Computed values

Q: What does HSE06 give for a S substitutional on O (site 2 of 3) in AgInSe₂O₈ (C2/m, monoclinic) (1/32 substitution)?
A: The lattice parameter a is 8.661 Å, the lattice parameter b is 5.601 Å, the c lattice constant is 8.022 Å, the average distance from the dopant site to its nearest neighbor is 2.106 Å and the ΔV/V (per-atom volumes) is 3.621 %.

Q: What does PBEsol+DMFT give for InMn₂Rh₃ (P4/mmm, tetragonal)?
A: The largest persistent d-electron local moment in the paramagnet is 3.926 μ_B and the max. d-shell μ_inst is 4.037 μ_B.